Calculated properties

When WNi5Pt6 (No. 71) is calculated with r2SCAN meta-GGA, the calculated E_gap with SO coupling is 0.00 eV. We ran r2SCAN meta-GGA on Mg2AuAs (Amm2) and found that its V/N is 19.3 Å³/atom. We ran r2SCAN meta-GGA on Ba2Rh3PdSn4 (P-4m2) and found that its reflectivity at 450 nm is 41 %, its reflectivity at 550 nm is 50 %, its reflectivity at 633 nm is 60 % and its reflectivity at 650 nm is 60 %. We ran r2SCAN meta-GGA on Ni2PdGa (P4/mmm) and found that its Fermi-level DOS projected onto Ni 3d orbitals (per eV per Ni atom) is 0.75, its Fermi-level DOS projected onto Pd 4d orbitals (per eV per Pd atom) is 0.24, its Fermi-level DOS projected onto Ga 4s orbitals (per eV per Ga atom) is 0.14 and its Fermi-level DOS projected onto Ga 4p orbitals (per eV per Ga atom) is 0.15.